Computed values

[r²SCAN] Cr segregant at the N-terminated Cu(111)/TiN(111) coincidence interface, Γ = 1/0.66 atoms/nm², 4:3 interface supercell, twisted by 30°, TiN lattice strained -2.4% and -2.4% (remark: this method missed its lab check; an idealized interface, with no sites tried inside the TiN; the two sides sheared, so it depends on the coverage): solute-induced change in the work of separation per solute atom in the Rice-Wang model, solute on the Cu side after fracture (negative = embrittling) = 1.04 eV, ΔW_sep (solute on the Cu fracture surface) = 0.25 J/m^2
[GGA-PBEsol] Zn segregant at the Al-terminated Rh(111)/α-Al2O3(0001) coincidence interface, Γ = 1/0.75 atoms/nm², 3:1 interface supercell, twisted by 30°, Al2O3 lattice strained -2.2% and -2.2% (remark: the same calculation in r2SCAN missed its lab check; an idealized interface, with no sites tried inside the Al2O3; the cell's two interfaces act on each other across the thin layer): solute-induced change in the work of separation per solute atom in the Rice-Wang model, solute on the Rh side after fracture (negative = embrittling) = -0.34 eV
[RPBE] Ar at the symmetric Σ17 [001] tilt grain boundary with (530) boundary plane in bcc Mo, one segregated atom for every 0.87 nm² of boundary (remark: only its sign in r2SCAN was checked against measurements): Δ(2γ_int) per solute atom in the Rice-Wang model, solute in the as-cleaved position (negative = embrittling) = -5.11 eV
[r²SCAN] Mo solute at the Σ3 (111)[1-10] STGB in fcc Ir, one segregated atom for every 0.77 nm² of boundary (remark: only its sign was checked against measurements): Rice-Wang embrittlement energy per solute atom, signed negative for embrittlers and positive for cohesion enhancers, solute at its lowest-energy site on either fracture surface = -0.26 eV, ΔW_sep (solute at its lowest-energy fracture-surface site) = -0.05 J/m^2
[GGA-PBEsol] fcc Al symmetric tilt Σ5 (310)/[001] GB with Ni solute, one segregated atom for every 1.01 nm² of boundary (remark: only its sign in r2SCAN was checked against measurements; may depend on the cell's size): Rice-Wang embrittlement energy per solute atom, signed negative for embrittlers and positive for cohesion enhancers, solute at its lowest-energy site on either fracture surface = 0.74 eV
[r²SCAN] O interstitial located at the Sigma 9 (221)[1-10] symmetric tilt boundary in NiAl of CsCl type, one segregated atom for every 0.74 nm² of boundary (remark: not checked against measurements; the cut leaves faces that lie above the crystal's plain ones): Rice-Wang embrittlement energy per solute atom, signed negative for embrittlers and positive for cohesion enhancers, solute at its lowest-energy site on either fracture surface = -1.19 eV, ΔW_sep (solute at its lowest-energy fracture-surface site) = -0.26 J/m^2
[GGA-PBEsol] Ti at the coincidence interface of Ir(111) with N-terminated WC-type TaN(0001), one solute atom per 1.02 nm², matched at 16:13 surface cells, rotated by 13.9°, TaN strained by 2.7% and 2.7% (remark: the same calculation in r2SCAN missed its lab check; an idealized interface, with no sites tried inside the TaN; the fracture surfaces are metastable): change in Griffith work of interfacial separation per solute atom (Rice-Wang, negative if embrittling), solute on the TaN fracture surface = 0.30 eV
[DD-PBE0] Zr substituting for Hf at the (110) twin boundary in monoclinic HfO2, charge 0, one solute atom per 1.15 nm² (remark: not checked against measurements; the cut leaves faces that lie above the crystal's plain ones): Rice-Wang embrittlement energy per solute atom, signed negative for embrittlers and positive for cohesion enhancers, solute at its lowest-energy site on either fracture surface = -0.13 eV
[RPBE] Cu-for-Si substitution at the Σ5 (210)[001] STGB of fluorite NiSi2, one segregated atom for every 1.30 nm² of boundary (remark: not checked against measurements; the fracture surfaces are metastable; a lower, rearranged form isn't counted; the cut leaves faces that lie above the crystal's plain ones): Rice-Wang embrittlement energy per solute atom, signed negative for embrittlers and positive for cohesion enhancers, solute at its lowest-energy site on either fracture surface = 0.29 eV
[r²SCAN] Sn substituting for Ir at the Σ3 (112)[1-10] symmetric tilt grain boundary in IrAl with the CsCl structure, one segregated atom for every 0.88 nm² of boundary (remark: not checked against measurements): Rice-Wang embrittlement energy per solute atom, signed negative for embrittlers and positive for cohesion enhancers, solute at its lowest-energy site on either fracture surface = -4.74 eV, ΔW_sep (solute at its lowest-energy fracture-surface site) = -0.86 J/m^2, E(solute at its most stable site on either fracture surface) − E(solute substituted in bulk IrAl) = -6.35 eV
[GGA-PBEsol] Ti atom occupying an interfacial Si site in the CoSi2(111)/3C-SiC(111) coincidence structure (both slabs Si-terminated), Γ = 1/1.10 atoms/nm², 9:13 interface supercell, twisted by 13.9°, SiC lattice strained 1.5% and 1.5% (remark: the same calculation in r2SCAN missed its lab check; an idealized interface, with no sites tried inside the SiC): change in Griffith work of interfacial separation per solute atom (Rice-Wang, negative if embrittling), solute on the CoSi2 fracture surface = 0.20 eV
[RPBE] interfacial Pb in the Cu(111)/Si3N4(0001) coincidence interface (beta polymorph of Si3N4), Γ = 1/0.50 atoms/nm², 9:1 interface supercell, twisted by 0°, Si3N4 lattice strained -0.3% and -0.3% (remark: the same calculation in r2SCAN missed its lab check; an idealized interface, with no sites tried inside the Si3N4; the conductor would break within itself first; the fracture surfaces are metastable; includes a transfer of charge that parted faces wouldn't have): change in Griffith work of interfacial separation per solute atom (Rice-Wang, negative if embrittling), solute on the Si3N4 fracture surface = -1.38 eV
[r²SCAN] NiSi2(111)/TiN(111) coincidence interface with Si and N terminations respectively, As on a Si site, Γ = 1/0.88 atoms/nm², 7:12 interface supercell, twisted by 10.9°, TiN lattice strained -2.8% and -2.8% (remark: this method missed its lab check; an idealized interface, with no sites tried inside the TiN; the conductor would break within itself first; the fracture surfaces are metastable): change in Griffith work of interfacial separation per solute atom (Rice-Wang, negative if embrittling), solute on the NiSi2 fracture surface = -1.41 eV, change in work of separation per unit area, solute on the NiSi2 fracture surface = -0.26 J/m^2
[r²SCAN] Ge segregant at the Ti-terminated Rh(111)/TiN(111) coincidence interface, Γ = 1/1.00 atoms/nm², 16:13 interface supercell, twisted by 13.9°, TiN lattice strained -0.4% and -0.4% (remark: this method missed its lab check; an idealized interface, with no sites tried inside the TiN; the conductor would break within itself first): change in Griffith work of interfacial separation per solute atom (Rice-Wang, negative if embrittling), solute on the TiN fracture surface = 0.08 eV, change in work of separation per unit area, solute on the TiN fracture surface = 0.01 J/m^2
[r²SCAN] fcc Cu Σ11 (332)[1-10] symmetric tilt grain boundary containing In solute, one segregated atom for every 1.20 nm² of boundary (remark: only its sign was checked against measurements): Δ(2γ_int) per solute atom in the Rice-Wang model, solute in the as-cleaved position (negative = embrittling) = -0.53 eV, ΔW_sep (solute at its as-cleaved surface site) = -0.07 J/m^2
[GGA-PBEsol] Cr at the Σ13 (31-40)[0001] symmetric tilt grain boundary in hcp Ru, one segregated atom for every 0.83 nm² of boundary (remark: only its sign in r2SCAN was checked against measurements): Rice-Wang embrittlement energy per solute atom, signed negative for embrittlers and positive for cohesion enhancers, solute at its lowest-energy site on either fracture surface = 0.52 eV